Calculated properties

Compound; Case; Theory; Remark; Result
Al(dmap)I adsorbed on Al-terminated NiAl(100); dmap: 1-dimethylamino-2-propoxide; rev-vdW-DF2; some starts fell apart, so it may be short-lived; "Al–N bond length in the adsorbate 2.06 Å; longest C-N bond length in the adsorbate 1.49 Å; Al–I bond length in the adsorbate 2.69 Å"
AlH3(N(CH3)3) adsorbed on Al/Sc-terminated Al3Sc(111) precovered with 7.7 Br per nm²; cell cross-section 1.16 nm^2; rev-vdW-DF2; "an adsorbed state may be short-lived; only a state on top of the layer, and a chemisorbed one may have been missed; it may split as it lands"; "Al–N bond length in the adsorbate 2.06 Å; C–N bond length in the adsorbate 1.48 Å; Al–H bond length in the adsorbate 1.61 Å"